Formula, Case, Theory, Remark, Initial-state Zn 1s binding energy relative to the average for zinc in the defect-free film [eV], "ΔEB(Zn 1s, initial state) with respect to the same site in the defect-free cell [eV]"
low-density a-InGaZnO4 (ρ = 4.75 g/cm³), "Zn atom (bonded to 3 O; 2.40 Å from the defect) at an O vacancy holding two H (charge +2; as one H on metal and a hydroxyl; the missing O was bonded to 2 In and 1 Ga; nearest metals Ga at 1.7 Å, In at 2.0 Å, In at 2.3 Å, In at 3.6 Å and Zn at 4.6 Å)", r²SCAN, "not checked against measurements; a learned potential made the glass; without the cell's charged background, about 0.2 eV higher per unit of positive charge; with the core hole its sign may differ", 0.67, 0.43